First-principles data

MnFe6Ni (P-6m2), double counting: fixed, bands: r2scan, kelvin: 600 by r2SCAN+DMFT at 600 K with a fixed double counting, paramagnetic => DMFT bandgap Eg in the PM phase 0.0 eV, largest dynamically screened local magnetic moment along a single axis in the paramagnetic phase (DMFT) 1.66 μ_B, largest unscreened (instantaneous) local moment along one axis within DMFT 2.66 μ_B
Pd5B (P21/c) by linear response in PBEsol => electron-phonon interaction constant λ 0.10
Pb6Se5 (C2/m) by r2SCAN+rVV10 => magnetization M 0.00 μ_B/atom
Mg2P3I (R-3m) by r2SCAN => formation energy per atom -0.56 eV atom⁻¹
La2MoO6 (P-1) by r2SCAN => shear modulus 48 GPa, modulus of elasticity 125 GPa
Fe3Ir4Ga (P42/mmc) by r2SCAN => magnetization M 0.00 μ_B/atom
LiBaSr2Sc2GaAs2O5(001) surface (I-4m2) by r2SCAN (remark: may be polar) => E_surf 1.11 J/m^2
Li5Cd4Al2VS12 (P-4) by r2SCAN => volume 21.8 A^3/atom